Helium trapped by the aluminum vacancy in AlSc in Pm$\bar{3}$m (He coordination: 8 Sc + 6 Al) was studied in r2SCAN+rVV10 on rescaled r2SCAN geometries (remark: not checked against measurements), where its binding energy E$_b$ between the vacancy and the He interstitial (zero-point vibrations omitted, positive if binding is favourable) equals 1.41 eV and its zero-point-corrected vacancy binding energy E$_{bind}$ of interstitial He (ZPE from r2SCAN, positive when binding is favorable) equals 1.47 eV.